r²SCAN gives Nb6NiRh (Pm-3, #200) a Nb 4d PDOS at EF (states/eV/Nb atom) of 0.69, a Ni 3d PDOS at EF (states/eV/Ni atom) of 1.22 and a Rh 4d PDOS at EF (states/eV/Rh atom) of 0.33.
r²SCAN predicts that Ca4Pt2N (I4/mmm, #139) has a product of resistivity and electron mean free path along the least favourable axis of 52.3 ×10⁻¹⁶ Ω m².
r²SCAN predicts that Mn3TiSe6 (R3, #146) has a Bader volume averaged over Mn sites of 11.6 Å³, a Bader volume averaged over Ti sites of 10.0 Å³ and a Bader volume averaged over Se sites of 28.2 Å³.
r²SCAN predicts that ZrAuZn (Immm, #71) has an absorptive part of the interband relative permittivity at 3 eV of 12 and an absorptive part of the interband relative permittivity at 5 eV of 8.9.